Calculated properties

Ga₇BAs₄Sb₄ (P1, triclinic), Si replacing As (site 1 of 4), substituted fraction x = 1/8 by HSE06 (remark: doubtful: the cell isn't fully relaxed) -> calculated widest gap near the Fermi level 0.280 eV, calculated gap between filled and empty levels 0.000 eV